DFT results

Zr4Al3 [P6/mmm], additional atom of zirconium, having replaced one Al by kick-out, that Al pushed off its site
functional: PBEsol + defect scattering theory
remark: not checked against measurements; less reliable, as a host atom has left its site
orientationally averaged specific residual resistivity (dilute limit): 80.6 μΩ cm per at.%

elementary step Ti(cyclo-CCHCHCHCH)Cl3* → TiCl3* + cyclo-CCHCHCHCH* on Ti5Si3(0001) (Si/Ti-terminated)
functional: RPBE//rev-vdW-DF2
remark: a bond is so stretched that an adsorbate may be little more than its pieces; the program warned about an electronic state
activation barrier relative to the adsorbed reactant: 0.25 eV

chlorine diffusion along the Σ11 (113)[1-10] symmetric tilt grain boundary in face-centered cubic silver
functional: DFT-PBEsol
remark: the same calculation in r2SCAN missed its lab check
energy penalty for substitutional occupancy by Cl relative to its most stable state there: 0.00 eV
relative energy of the substitutional Cl–vacancy pair on Ag sites, referenced to the most stable Cl state there: 0.41 eV
excess energy of interstitial or interstitialcy Cl over the most favorable Cl state there: 1.38 eV

a free-standing (100) film of 6 cation layers cut from polar orthorhombic (Pca21) ZrO2, polar axis c, with 1 NH3 taken up on each face per 26 Å² cell
functional: one-shot HSE06 on r2SCAN+rVV10 orbitals and geometries
remark: not checked against measurements; the bare film is only metastable
integral adsorption energy per NH3, starting from the uncovered film (negative for exothermic uptake): -0.893 eV